Task: estimate the DFT-r2SCAN result for the (0001) surface of NdAu3Al7 (R-3c) (ending in half a plane of Nd over 3 Al).
Answer: direction-averaged surface stress (tensile positive) 1.2 N/m

Task: estimate the DFT-r2SCAN result for the (110) face of MnTa5 (P4/mmm, no. 123) (MnTa5 termination above MnTa5).
Answer: direction-averaged surface stress (tensile positive) 3.5 N/m

Q: What does DFT-r2SCAN give for the (110) surface of Sc5Ge2Te2 (Cmce) (ending in half a plane of Sc over Sc and Ge)?
A: The direction-averaged surface stress (tensile positive) is 0.6 N/m.

Q: What does DFT-r2SCAN give for the (10-10) face of CuF6Sr (R-3m, no. 166) (F termination above 2 F and SrCu)?
A: The direction-averaged surface stress (tensile positive) is 0.5 N/m.

Q: What does DFT-r2SCAN give for the (111) surface of Pt2ZrIn (Fm-3m) (ending in half a plane of In over Pt)?
A: The direction-averaged surface stress (tensile positive) is 2.1 N/m.

Q: What does DFT-r2SCAN give for the (210) face of IrSnY (Pnma, no. 62) (Ir termination above Y)?
A: The direction-averaged surface stress (tensile positive) is 1.2 N/m.

Task: estimate the DFT-r2SCAN result for the (001) surface of Sc6CN2 (C2/m) (ending in Sc over N, Sc, Sc and C).
Answer: direction-averaged surface stress (tensile positive) -0.4 N/m

Q: What does DFT-r2SCAN give for the (110) face of Al20Cr2Y (Fd-3m, no. 227) (half a plane of CrAl termination above 2 Al)?
A: The direction-averaged surface stress (tensile positive) is 2.4 N/m.

Q: What does DFT-r2SCAN give for the (010) face of Mo2Ti6Zn (C2/m, no. 12) (Mo2Ti6Zn termination above Mo2Ti6Zn)?
A: The direction-averaged surface stress (tensile positive) is 1.6 N/m.

Q: What does DFT-r2SCAN give for the (111) face of BInLa3 (Pm-3m, no. 221) (half a plane of B termination above La3In)?
A: The direction-averaged surface stress (tensile positive) is 0.5 N/m.

Task: estimate the r²SCAN+rVV10 result for the (110) face of AsCa2OSbSr2 (I4mm, no. 107) (half a plane of Ca termination above Sr2SbAsO).
Answer: direction-averaged surface stress (tensile positive) 0.4 N/m

Q: What does r²SCAN+rVV10 give for the (001) face of CaSe2Te2Y2 (P2/m, no. 10) (half a plane of Ca termination above Te)?
A: The direction-averaged surface stress (tensile positive) is -0.3 N/m.

Q: What does r²SCAN+rVV10 give for the (001) face of Ba3PtS2 (Immm, no. 71) (half a plane of BaPt termination above BaS)?
A: The direction-averaged surface stress (tensile positive) is 0.3 N/m.

Task: estimate the r²SCAN+rVV10 result for the (10-1) face of NbS4 (C2/c, no. 15) (S termination above 2 S and S).
Answer: direction-averaged surface stress (tensile positive) 0.1 N/m

Q: What does DFT-r2SCAN give for the (100) face of CsCl-type AlRh (half a plane of Rh termination above Al)?
A: The direction-averaged surface stress (tensile positive) is 2.8 N/m.

Task: estimate the DFT-r2SCAN result for the (10-12) face of CaP2Zn2 (P-3m1, no. 164) (half a plane of Ca termination above Zn).
Answer: direction-averaged surface stress (tensile positive) 0.2 N/m

Q: What does DFT-r2SCAN give for the (101) face of Au5O2Rb7 (Immm, no. 71) (half a plane of Rb termination above Au)?
A: The direction-averaged surface stress (tensile positive) is -0.3 N/m.

Q: What does DFT-r2SCAN give for the (101) face of Ba2Cu3O5 (Immm, no. 71) (Ba termination above O)?
A: The direction-averaged surface stress (tensile positive) is 1.1 N/m.

Q: What does DFT-r2SCAN give for the (0001) face of C14 Os2Sm (half a plane of Os termination above Sm)?
A: The direction-averaged surface stress (tensile positive) is 0.1 N/m.

Task: estimate the r²SCAN+rVV10 result for the (10-11) face of Ge2Te3 (P-31m, no. 162) (Te termination above Ge).
Answer: direction-averaged surface stress (tensile positive) 0.1 N/m

Task: estimate the DFT-r2SCAN result for the (111) face of L12 FeNi3 (FeNi3 termination above FeNi3).
Answer: direction-averaged surface stress (tensile positive) 2.2 N/m

Task: estimate the r²SCAN+rVV10 result for the (021) surface of Sr2HfS4 (Pbam) (ending in half a plane of S over half a plane of S and Sr).
Answer: direction-averaged surface stress (tensile positive) 0.2 N/m

Task: estimate the DFT-r2SCAN result for the (01-12) face of Cr3Ga2V3 (R32, no. 155) (half a plane of Ga termination above VCr).
Answer: direction-averaged surface stress (tensile positive) 1.3 N/m

Q: What does DFT-r2SCAN give for the (301) face of N2Ti5 (C2/c, no. 15) (Ti0.5N0.5 (out of Ti3N2) termination above half a plane of Ti, half a plane of Ti, Ti2.5N1.5 (out of Ti3N2) and Ti)?
A: The direction-averaged surface stress (tensile positive) is 1.1 N/m.

Q: What does DFT-r2SCAN give for the (100) face of Mn (P4132, no. 213) (2 Mn termination above Mn)?
A: The direction-averaged surface stress (tensile positive) is 0.3 N/m.

Task: estimate the DFT-r2SCAN result for the (11-20) surface of Ag3CuO2 (R-3m) (ending in half a plane of Ag over AgCuO2).
Answer: direction-averaged surface stress (tensile positive) -0.3 N/m

Q: What does DFT-r2SCAN give for the (010) face of Hf2O7Sr3 (Ccce, no. 68) (O termination above Sr)?
A: The direction-averaged surface stress (tensile positive) is 2.0 N/m.

Task: estimate the DFT-r2SCAN result for the (100) face of CrPtTi2 (P4/mmm, no. 123) (half a plane of Ti termination above CrPt).
Answer: direction-averaged surface stress (tensile positive) 2.5 N/m

Task: estimate the DFT-r2SCAN result for the (010) face of RhSi2Y2 (C2/m, no. 12) (RhSi2Y2 termination above RhSi2Y2).
Answer: direction-averaged surface stress (tensile positive) 1.4 N/m

Task: estimate the DFT-r2SCAN result for the (110) face of CaIn5O8 (F-43m, no. 216) (half a plane of O termination above half a plane of In, half a plane of O and CaIn3O4).
Answer: direction-averaged surface stress (tensile positive) 0.2 N/m

Q: What does DFT-r2SCAN give for the (111) face of Heusler InMgNi2 (Fm-3m, no. 225) (half a plane of Mg termination above Ni)?
A: The direction-averaged surface stress (tensile positive) is 0.9 N/m.

Task: estimate the DFT-r2SCAN result for the (100) surface of B11 TiAu (P4/nmm) (ending in TiAu over TiAu).
Answer: direction-averaged surface stress (tensile positive) 1.6 N/m